Calculated properties

[DD-PBE0 on HSE06 geometries] monoclinic ZrO2 (space group P21/c), vacancy of O next to a vacancy of Zr, charge -3, spin 1/2, on the O site with 3 Zr at a mean 2.09 Å, about C1 symmetry: total spin population on the O atoms = 0.28 electrons, total spin population on the Zr atoms = 0.72 electrons
[r²SCAN on HSE06 geometries] alpha-quartz SiO2 (space group P3221), Tc on Si's site, charge +2, spin 1/2, about C2 symmetry: total spin population on the O atoms = 0.33 electrons, total spin population on the Si atoms = 0.01 electrons, total spin population on the Tc atoms = 0.65 electrons
[r²SCAN on HSE06 geometries] wurtzite OZn (space group P63mc, No. 186), vanadium-on-Zn substitution, q = +2, S = 1/2, approximate Cs symmetry: total spin population on the O atoms = 0.04 electrons, total spin population on the V atoms = 0.94 electrons, total spin population on the Zn atoms = 0.02 electrons
[DD-PBE0 on HSE06 geometries] cubic Y2O3 (space group Ia-3), vacancy of O, charge -1, spin 1/2, about C1 symmetry: total spin population on the O atoms = 0.37 electrons, total spin population on the Y atoms = 0.63 electrons